MACE-MPA-0 (machine-learned potential) gives TaMo8 in I4/mmm (remark: without LO-TO splitting) a maximum zone-center phonon frequency (no LO-TO splitting) of 258 cm⁻¹.

r2SCAN predicts that Cu2GeSSe2 in Cmc2_1, No. 36 (under biaxial strain of -1.2% in the (010) plane) has a maximum first-shell bond length around selenium of 2.419 Å and an εzz (z normal to the (010) plane) of 0.960 %.

HSE06 gives Ta4Pt in C2/m a calculated energy band gap of 0.00 eV.

OFR2 predicts that hafnium zirconium gallium antimonide (HfZr3Ga4Sb4) in I4mm, No. 107 has a cell volume per atom of 21.2 Å³ per atom.